Computed values

the surface reaction CCCHC(O)CO_ads → CCCHC(C)O_ads + O_ads on single-crystal Rh(100) was studied in rev-vdW-DF2 (remark: not checked against measurements), where its reaction energy at infinite separation of the adsorbed species equals 0.09 eV.

a shorted capacitor of tetragonal (P4mm) PbZr0.5Ti0.5O3 (001) between Pt(001) electrodes (16 cation planes thick, ending in (Zr,Ti)O2 below and PbO above, ordered alloy, fcc Pt strained to fit the film, abrupt single-domain model, polarized away from the top interface, at the interface that the polarization points away from) was studied in r2SCAN+rVV10 (remark: not checked against measurements), where its O(film)–Pt(electrode) contacts per unit interface area equals 6.3 per nm², its shortest O(film)–Pt(electrode) distance equals 1.98 Å, its mean interfacial bond length between film O and electrode Pt equals 2.00 Å, its Pb(film)–Pt(electrode) contacts per unit interface area equals 6.3 per nm², its shortest Pb(film)–Pt(electrode) distance equals 2.73 Å and its mean interfacial bond length between film Pb and electrode Pt equals 2.73 Å.